Calculated properties

zincblende GaN (F4̄3m) by r2SCAN -> formation energy per atom -0.6 eV per atom; vs measured: GaN (P63mc): formation enthalpy -37.7 kcal/mol, or -0.817 eV/atom (N2 equilibrium pressure)
Nb-Pd compound Nb₂Pd (I4/mmm) by r2SCAN -> formation energy per atom 0.0 eV per atom
Cu₅Bi₂B₄O₁₄ (P1̄) by r2SCAN+U -> formation energy per atom -1.7 eV per atom
strontium copper zinc fluoride (SrCuZnF₇) (P2₁/c) by r2SCAN+U -> formation energy per atom -2.7 eV per atom